Calculated properties

crystal	space group	system	method	remark	result
cubic Zn12Mn	Im-3, no. 204	lattice parameters set to MnAl12 values	DFT-r2SCAN	-	density of electronic states g(E) within roughly 0.4 eV on either side of the Fermi level 0.357 states/eV per atom; spin polarisation near the Fermi level -8.68 %; max. atomic spin moment ms 3.677 μB
monoclinic PtCu3RuTa	Cm, no. 8	Cm-ordered, unlike-pair fraction 33%	DFT-r2SCAN	-	V/N 13.6 A^3/atom
tetragonal SnZn7Ba2	P-4m2, no. 115	-	r²SCAN+D3(BJ)	doubtful: it includes the strain energy of another functional's geometry	formation energy from the elements -0.24 eV atom⁻¹
orthorhombic AlCuAgPt	Pmmm, no. 47	(001) biaxial strain, ε = -0.8%	EAM (force field)	doubtful: it relaxed to a cell whose proportions differ from the given one's by over 8%	energy relative to the unstrained structure 0.891 meV/atom; avg. in-plane stress (+ = tension) -1.234 GPa
triclinic C14H18Br2At2N2	P-1, no. 2	external pressure of 4.5 GPa	DFT-HSE06	doubtful: the cell isn't fully relaxed	conduction-band effective mass 3.65 m₀
tetragonal ZnPtHfMg	P42/mmc, no. 131	-	DFT-HSE06	-	density of electronic states g(E) within roughly 0.4 eV on either side of the Fermi level 0.348 states/eV per atom
orthorhombic SnTiSr2O6	Pmm2, no. 25	-	DFT-PBEsol	-	formation energy from the elements -2.76 eV atom⁻¹
triclinic In3ZnAsTe4	P1, no. 1	P1-ordered, unlike-pair fraction 44%	evGW0@r²SCAN	-	calculated bandgap 1.43 eV
triclinic Sc2Si4O11	P-1, no. 2	external pressure of 6 GPa	MGGAC	-	mh* (harmonic average over directions) 2.540 m₀
Ca2SnMg2Se5	I4mm	on the lattice of Pb2SnMg2Se5	DFT-r2SCAN	doubtful	conduction-band effective mass 0.27 m₀
tetragonal AgGdOSe	P4/nmm, no. 129	-	DFT-r2SCAN	-	conduction-band effective mass 0.24 m₀
tetragonal Be2Hg2S3Te	P4mm, no. 99	-	PET-OMat-S (machine-learned potential)	-	softest optical mode frequency at q = 0 (negative if unstable) -244.2 1/cm